We ran PBEsol, with HSE06's band energies on the cadmium beryllium telluride Cd₄BeTe₅ in I4̄, no. 82 (carriers: electrons) and found that its percentage of n-type resistivity due to acoustic-phonon scattering, rounded to the nearest 5% is 0.00 % and its HSE06 electron DOS effective mass is 0.12 m₀.

When BeAl2SiN4 in I-42m (carriers: electrons) is calculated with PBEsol, with HSE06's band energies, the percentage of n-type resistivity due to acoustic-phonon scattering, rounded to the nearest 5% is 15 % and the HSE06 electron DOS effective mass is 0.37 m₀.